Formula & Symmetry & Case & Theory & Result & measured \\
\hline
β-HgS & - & (110) slab, 4.2 Å slab & LAK & ionization potential 5.80 eV & HgS (phase not stated): ionisation energy = 5.9 eV (photoelectric threshold) \\
Li$_7$Mg & No. 229 & - & MEAM (force field) & Poisson's ratio (Hill average) 0.331 & - \\